Computed values

* interstitial O in amorphous In-Ga-Zn oxide (In:Ga:Zn = 2:3:1), at a site where it rests at charge 0 as a peroxide ion, with O bonded to Ga at 1.97 Å, In at 2.33 Å, In at 2.57 Å, and O bonded to In at 2.28 Å, In at 2.43 Å, Fermi level at the conduction band minimum, against ½O2: r²SCAN (remark: a learned potential made the glass; not checked against measurements, and a related check on crystals missed; one site in one model) charged-state formation energy (q = 0) 0.57 eV, charged-state formation energy (q = -2) -1.45 eV
* CH2C(C)CH on the Al/Cu-terminated (101) facet of the θ phase of CuAl2: optB88-vdW//rev-vdW-DF2 (remark: the same calculation in rev-vdW-DF2 missed its lab check) formation energy with CH4(g) and H2(g) as reference states 5.08 eV
* Hf on Ga's site near the interface of amorphous HfO2 on amorphous InGaZnO4, 6.1 Å into the amorphous InGaZnO4 from interface 1, at a site bonded to 4 O, Fermi level at the VBM of amorphous InGaZnO4, against hcp Hf and α-Ga: HSE (remark: one site in one model; a hybrid's energy for a metal is a doubtful reference; not checked against measurements) ΔHf (q = +1) -6.75 eV
* MoO(OH)Br2 surface species on a Mo5Si3(110) slab with silicon termination: rev-vdW-DF2 (remark: this method missed its lab check; some starts fell apart, so it may be short-lived) E_f (vs. Mo(s), HBr(g), H2O(g), H2(g)) -4.21 eV
* HCO adsorbed on Rh(211) precovered with 1.7 (EtCp) per nm², 1.78 nm² cell: optB88-vdW//rev-vdW-DF2 (remark: the same calculation in rev-vdW-DF2 missed its lab check on clean surfaces) energy of formation from CH4(g), H2O(g) and H2(g) 0.91 eV
* SiH3SiH2 adsorbed on Ru(0001) with an F precoverage of 11.8 nm⁻², in-plane cell area 1.02 nm²: optB88-vdW//rev-vdW-DF2 (remark: the same calculation in rev-vdW-DF2 missed its lab check on clean surfaces; an adsorbed state may be short-lived) formation energy with SiH4(g) and H2(g) as reference states -1.24 eV
* V_Ga near the interface of HfO2 with the (0001) face of GaN, 1.6 Å into the GaN from interface 2, the N face, (000-1), of GaN against HfO2, at a site bonded to 4 N, Fermi level at the VBM of GaN, against α-Ga: HISS (remark: one site in one model; includes a wider rearrangement of the stack; not converged with the cell's size; a hybrid's energy for a metal is a doubtful reference; not checked against measurements) ΔHf (q = +3) -1.65 eV, ΔHf (q = +2) -0.51 eV, ΔHf (q = +1) 1.23 eV, ΔHf (q = 0) 3.39 eV, ΔHf (q = -1) 6.15 eV, ΔHf (q = -2) 10.13 eV
* OOH adsorbed on Ir(111) precovered with 1.9 (EtCp) per nm², 1.61 nm² cell: optB88-vdW//rev-vdW-DF2 (remark: the same calculation in rev-vdW-DF2 missed its lab check on clean surfaces; an adsorbed state may be short-lived) formation energy with H2O(g) and H2(g) as reference states 2.88 eV
* CH3CH(CH3)NC(CH2)NC(CH2)CH3 adsorbed on the Al/Cu-terminated (001) surface of η2-CuAl, indexed with b < c < a: RPBE//rev-vdW-DF2 (remark: the same calculation in rev-vdW-DF2 missed its lab check) energy of formation from CH4(g), NH3(g) and H2(g) 9.00 eV
* adsorbed H on I-precovered (8.8 nm⁻²) Si-terminated RhSi(011) of MnP type (cell axes ordered b < a < c), in-plane cell area 1.58 nm²: RPBE//rev-vdW-DF2 (remark: the same calculation in rev-vdW-DF2 missed its lab check on clean surfaces) energy of formation from H2(g) -0.07 eV, ΔE_ads relative to the clean surface (positive = weaker adsorption) 0.15 eV
* interstitial H in the Si2N2O/Si(001) interface region, 4.5 Å into the amorphous Si2N2O from interface 2, bonded to 1 N at charge +1, bonded to 1 N at charge -1, Fermi level at the VBM of Si, against H2 molecules: r²SCAN (remark: one site in one model; not checked against measurements) ΔHf (q = 0) 2.54 eV
* interstitial O near the interface of monoclinic HfO2(001) on amorphous SiO2, 5.5 Å into the amorphous SiO2 from interface 1, bonded to 1 O at charge +2, bonded to 2 Si at charge -2, Fermi level at the VBM of monoclinic HfO2, against O2 molecules: HISS (remark: one site in one model; not converged with the cell's size; its depth differs with its charge; not checked against measurements) ΔHf (q = -2) 6.37 eV
* O interstitial near the amorphous ZrO2/amorphous Al2O3 interface, 1.5 Å into the amorphous Al2O3 from interface 1, bonded to 1 Al + 3 Zr at charge +2, bonded to 3 Al + 1 Zr at charge -2, Fermi level at the VBM of amorphous ZrO2, against O2 molecules: HSE (remark: one site in one model; includes a wider rearrangement of the stack; not converged with the cell's size; not checked against measurements) ΔHf (q = -2) 3.52 eV
* interstitial H near the interface of amorphous Al2O3 on amorphous Si3N4, 2.4 Å into the amorphous Si3N4 from interface 2, bonded to 1 N at charge +1, bonded to 1 Si at charge -1, Fermi level at the VBM of amorphous Si3N4, against H2 molecules: HISS (remark: one site in one model; not converged with the cell's size; not checked against measurements) ΔHf (q = 0) 1.25 eV, ΔHf (q = -1) 2.28 eV
* H_i near the SiO2/Al0.25Ga0.75N interfaces (polar faces of Al0.25Ga0.75N), 2.4 Å into the amorphous SiO2 from interface 1, the metal face, (0001), of Al0.25Ga0.75N against SiO2, bonded to 1 O at charge +1, bonded to 1 Al + 1 Si at charge -1, Fermi level at the VBM of Al0.25Ga0.75N, against H2 molecules: HSE (remark: one site in one model; the H stays a proton, with its electrons on the stack's own atoms; not checked against measurements) ΔHf (q = 0) 1.20 eV
* O vacancy near the interface of SiO2 with the polar basal-plane faces of 4H-SiC, model 3, 5.3 Å into the amorphous SiO2 from interface 1, the Si face, (0001), of 4H-SiC against SiO2, at a site bonded to 2 Si, Fermi level at the VBM of 4H-SiC, against O2 molecules: HISS (remark: one site in one model; not converged with the cell's size; not checked against measurements) ΔHf (q = +2) 3.59 eV
* CH2 adsorbate on the RhAl(110) slab with mixed Al–Rh termination and a pre-existing adlayer of 5.9 Al(CH3) units per nm², in-plane cell area 1.01 nm²: r2SCAN+rVV10//rev-vdW-DF2 (remark: the same calculation in rev-vdW-DF2 missed its lab check on clean surfaces) formation energy with CH4(g) and H2(g) as reference states 2.02 eV, ΔE_ads relative to the clean surface (positive = weaker adsorption) 0.69 eV
* atomic Al adsorbed on Al/Co-terminated CoAl(110) precovered with 5.5 P per nm², in-plane cell area 0.91 nm²: optB88-vdW//rev-vdW-DF2 (remark: the same calculation in rev-vdW-DF2 missed its lab check on clean surfaces) formation energy with respect to Al(s) -0.57 eV, ΔE_ads relative to the clean surface (positive = weaker adsorption) 0.03 eV
* O-site Cl dopant in amorphous InGaZnO (In/Ga/Zn = 1/1/2), mean over sites, Fermi level at the conduction band minimum, against ½Cl2 and ½O2: r²SCAN (remark: a learned potential made the glass; not checked against measurements) charged-state formation energy (q = +1) 1.11 eV
* AlClI surface species on a Ni2Al3(10-11) slab with aluminum termination: RPBE//rev-vdW-DF2 (remark: the same calculation in rev-vdW-DF2 missed its lab check) E_f (vs. Al(s), HCl(g), HI(g), H2(g)) -3.00 eV
* H interstitial near the amorphous La2O3/amorphous HfO2 interface, amorphous La2O3 layer, 0.7 Å away from interface 1, bonded to 1 oxygen when the charge is +1, and to 1 hafnium and 2 lanthanum when it is -1, Fermi level at the top of the valence band of amorphous La2O3, with respect to H2 molecules: HISS (remark: one site in one model; not converged with the cell's size; not checked against measurements) ΔHf (q = -1) 3.82 eV
* SiFI2/HfSi(210) adsorption system (Si-terminated surface, crystal axes chosen so that b < c < a): optB88-vdW//rev-vdW-DF2 (remark: the same calculation in rev-vdW-DF2 missed its lab check) formation energy (gas-phase reference states: HF, SiH4, HI, H2) -5.01 eV
* interstitial O near the interface of Al2SiO5 on GaN(0001), 1.3 Å into the GaN from interface 2, the N face, (000-1), of GaN against Al2SiO5, bonded to 4 Ga at charge +2, bonded to 3 Ga at charge -2, Fermi level at the VBM of GaN, against O2 molecules: r²SCAN (remark: one site in one model; not checked against measurements) ΔHf (q = +1) -0.02 eV, ΔHf (q = 0) 0.65 eV
* O interstitial in amorphous InGaZnO4 (cooling rate 3 K/ps), at a site where it rests at charge 0 as a peroxide ion, with O bonded to Zn at 2.08 Å, Ga at 2.20 Å, Zn at 2.21 Å, and O bonded to Ga at 1.93 Å, In at 2.20 Å, Fermi level at the conduction band minimum, against ½O2: r²SCAN (remark: a learned potential made the glass; not checked against measurements, and a related check on crystals missed; one site in one model; includes a lasting rearrangement of the glass) charged-state formation energy (q = -2) -1.32 eV